TiSe2 (titanium(IV) selenide) in Fd-3m, #227
functional: DFT-r2SCAN
lowest optical phonon frequency at Γ (imaginary shown as negative): 35.66 cm⁻¹

S1 Te1 W1 in P-6m2, #187
functional: HSE06+D3(BJ)
lowest optical phonon frequency at Γ (imaginary shown as negative): 35.24 cm⁻¹

Cs2Ag2TiSe4 in C222
functional: DFT-PBEsol
lowest optical phonon frequency at Γ (imaginary shown as negative): 28.88 cm⁻¹
average high-frequency dielectric constant: 5.750
mean long-wavelength refractive index: 2.398

PtSSe in C2/m, +2.4% biaxial strain in the (100) plane
functional: HSE06+D3(BJ)
lowest optical phonon frequency at Γ (imaginary shown as negative): 103.3 cm⁻¹

BiSeBr (bismuth selenide bromide) in P21/m, #11, +2.25% shear strain between [010] and [100]
functional: rVV10
lowest optical phonon frequency at Γ (imaginary shown as negative): 26.95 cm⁻¹

WMoPtAl in F-43m
functional: DFT-HSE06
lowest optical phonon frequency at Γ (imaginary shown as negative): 129.9 cm⁻¹

ordered TiSi0.5Ge1.5 in P3m1, #156
functional: DFT-r2SCAN
lowest optical phonon frequency at Γ (imaginary shown as negative): -32.74 cm⁻¹

Y3As2Bi in P-3m1, +1.6% biaxial strain in the (0001) plane
functional: DFT-PBEsol
lowest optical phonon frequency at Γ (imaginary shown as negative): 83.65 cm⁻¹